r²SCAN gives Pt as a dilute alloying solute in fluorite-type NiSi2 (remark: it replaces Si; with a chemical potential of -0.1 eV for the replaced atom) a heat of solution from its element of -1.40 eV.